Simulation summary

wet-chemical scission of the zirconium silicate model compound ZrF3–OSi(OH)3 at its Zr–O linkage by HF combined with H3O⁺ in aqueous medium (with 3 extra waters treated explicitly, 1 mol L⁻¹ preassembled etchant, metal first coordinates the incoming group) was studied in PBE0-D3(BJ)/SMD//B3LYP-D4 (remark: this method missed its lab check; includes the metal's uptake of water; the metal may hold too few waters; forms with a further bridge, which can be much lower, were left out), where its relative Gibbs energy of TS4 (Zr-O bond breaking, 25 °C, separated reactants set to zero) equals -33.3 kJ/mol and its G_rel of the product complex (25 °C, reference: infinitely separated reactants) equals -54.4 kJ/mol.
the cleavage of the Si–N bond by aqueous OH⁻ in the SiF3-NHSi(CH3)3 cluster model of SiCN (microsolvated by 3 extra waters, 1 mol/L etchant, associative route) was studied in LC-ωPBE-D3(BJ)/SMD//B3LYP-D4 (remark: this method missed its lab check), where its relative Gibbs energy of TS4 (Si-N bond breaking, 25 °C, separated reactants set to zero) equals -16.6 kJ/mol and its G_rel of the product complex (25 °C, reference: infinitely separated reactants) equals -81.2 kJ/mol.
the aqueous cleavage of the Si-N bond of Si(NH2)2(OH)-NHSiH3 (a cluster model of silicon nitride) by acid hydrolysis with H3O⁺ (2 further explicit waters, etchant at 1 mol/L, associative path) was studied in DLPNO-CCSD(T)/CBS//B3LYP-D4 plus ωB97M-V/SMD solvation (remark: this method missed its lab check), where its ΔG(TS4) vs. separated reactants (2 H transfers, 25 °C) equals -10.7 kJ/mol, its Gibbs free energy of the fourth intermediate (adduct) relative to the separated reactants at 25 °C equals -87.0 kJ/mol, its free energy of TS5 (Si-N bond breaking) at 25 °C with respect to the separated reactants equals -68.5 kJ/mol and its G_rel of the product complex (25 °C, reference: infinitely separated reactants) equals -126.9 kJ/mol.
the Zr(OH)3-OZr(OH)3 + 2 HF reaction (aqueous, Zr-O cleavage, ZrO2 cluster model) (with 3 extra waters treated explicitly, 1 mol L⁻¹ preassembled etchant, metal first coordinates the incoming group) was studied in ωB97M-V/SMD//B3LYP-D4 (remark: this method missed its lab check; includes the metal's uptake of water; the metal may hold too few waters; forms with a further bridge, which can be much lower, were left out), where its ΔG(TS4) vs. separated reactants (2 H transfers, 25 °C) equals -128.3 kJ/mol, its G(INT4) − G(separated reactants), bond intact, new non-aqua group on the metal, 25 °C equals -140.2 kJ/mol, its free energy of TS5 (Zr-O bond breaking) at 25 °C with respect to the separated reactants equals -132.9 kJ/mol and its G_rel of the product complex (25 °C, reference: infinitely separated reactants) equals -163.6 kJ/mol.
the aqueous cleavage of the Si-O bond of SiF3-OSi(OH)3 (a cluster model of SiO2) by water (1 further explicit water, in pure water, associative path) was studied in PBE0-D3(BJ)/SMD//B3LYP-D4 (remark: this method missed its lab check), where its relative Gibbs energy of TS4 (Si-O bond breaking, 25 °C, separated reactants set to zero) equals 39.1 kJ/mol and its G_rel of the product complex (25 °C, reference: infinitely separated reactants) equals 24.2 kJ/mol.
the Si-N bond-breaking reaction in wet etching of silicon nitride by aqueous F⁻ (cluster model SiF3-NHSiF3) (microsolvated by 3 extra waters, 1 mol/L etchant, associative route) was studied in LC-ωPBE-D3(BJ)/SMD//B3LYP-D4 (remark: this method missed its lab check), where its relative Gibbs energy of TS4 (Si-N bond breaking, 25 °C, separated reactants set to zero) equals -40.9 kJ/mol and its G_rel of the product complex (25 °C, reference: infinitely separated reactants) equals -60.0 kJ/mol.
Within r2SCAN-D4/SMD//B3LYP-D4, the aqueous cleavage of the Si-O bond of SiF-O at a corner of the cube Si8O12, whose other corners bear H (a cluster model of SiO2) by HF2⁻ (microsolvated by 3 extra waters, 1 mol/L etchant, associative route) (remark: this method missed its lab check) is found to have a relative Gibbs energy of TS4 (Si-O bond breaking, 25 °C, separated reactants set to zero) of 19.3 kJ/mol and a G_rel of the product complex (25 °C, reference: infinitely separated reactants) of -4.7 kJ/mol.
Within ωB97M-V/SMD//B3LYP-D4, In-P bond oxidation in an aqueous medium with H2O2 as the oxidizing agent (InP represented by an In(OH)2(H2O)-PH2 cluster) (3 additional explicit water molecules, 1 M etchant, stepwise oxidation) (remark: this method missed its lab check; includes the metal's uptake of water; the metal may hold too few waters) is found to have a ΔG(TS4) vs. separated reactants (2 H transfers, 25 °C) of -293.2 kJ/mol, a Gibbs energy of the fourth intermediate relative to the separated reactants (with the bond whole and a new group other than water on the metal after the oxidant has split, 25 °C) of -294.2 kJ/mol and a free energy of TS5 (In-P bond breaking) at 25 °C with respect to the separated reactants of -292.5 kJ/mol.
Within r2SCAN-D4/SMD//B3LYP-D4, neutral hydrolysis of the Ge–N bond of GeF3-NH2 (a model cluster for the oxidized germanium nitride surface) in water (extra explicit H2O: 3, medium: pure water, mechanism: associative) (remark: this method missed its lab check) is found to have a G(TS4) − G(separated reactants) for Ge–O bond formation at 25 °C of -53.8 kJ/mol, a Gibbs free energy of the fourth intermediate (adduct) relative to the separated reactants at 25 °C of -92.7 kJ/mol, a ΔG_TS5 vs. separate reactants (Ge-N breaking, H transfer, 25 °C) of -16.6 kJ/mol and a G_rel of the product complex (25 °C, reference: infinitely separated reactants) of -96.8 kJ/mol.
Within LC-ωPBE-D3(BJ)/SMD//B3LYP-D4, the aqueous cleavage of the Si-N bond of Si(NH2)2(OH)-NHSiH3 (a cluster model of silicon nitride) by H3PO4 (no further explicit waters, etchant at 1 mol/L, associative path) (remark: this method missed its lab check) is found to have a relative Gibbs energy of TS4 (Si-N bond breaking, 25 °C, separated reactants set to zero) of -37.1 kJ/mol and a G_rel of the product complex (25 °C, reference: infinitely separated reactants) of -77.0 kJ/mol.
Within LC-ωPBE-D3(BJ)/SMD//B3LYP-D4, NH3-assisted hydrolysis of the Si–N bond in the silicon oxynitride cluster model Si(OSiH3)2(NH2)-NHSiH3 in aqueous solution (microsolvated by 3 extra waters, 1 mol/L etchant, associative route) (remark: this method missed its lab check) is found to have a Gibbs free energy of the fourth transition state (H transfer) relative to the separated reactants at 25 °C of 38.1 kJ/mol, a Gibbs free energy of the fourth intermediate (adduct) relative to the separated reactants at 25 °C of 20.3 kJ/mol, a free energy of TS5 (Si-N bond breaking) at 25 °C with respect to the separated reactants of 26.0 kJ/mol and a G_rel of the product complex (25 °C, reference: infinitely separated reactants) of -16.9 kJ/mol.
Within ωB97M-V/SMD//B3LYP-D4, the aqueous reaction of NH3 with Si(NH2)3–NH2 (a molecular model of silicon nitride) to cleave the Si–N linkage (microsolvated by 3 extra waters, 1 mol/L etchant, associative route) (remark: this method missed its lab check; in ωB97M-V/SMD it lies below a neighboring minimum, so is no barrier from that side) is found to have a relative Gibbs energy of TS4 (Si-N bond breaking, 25 °C, separated reactants set to zero) of 55.1 kJ/mol.
Within ωB97M-V/C-PCM//B3LYP-D4, attack by H2O2, with retention of its O–O bond, that ruptures the Zr–O bond of a Zr(OH)F2-OZr(OH)3 cluster representing ZrO2 in aqueous medium (3 extra explicit H2O, [etchant] = 1 M, incoming ligand coordinates to the metal first) (remark: this method missed its lab check; includes the metal's uptake of water; the metal may hold too few waters; forms with a further bridge, which can be much lower, were left out) is found to have a relative Gibbs energy of TS4 (Zr-O bond breaking, 25 °C, separated reactants set to zero) of -99.3 kJ/mol and a G_rel of the product complex (25 °C, reference: infinitely separated reactants) of -129.4 kJ/mol.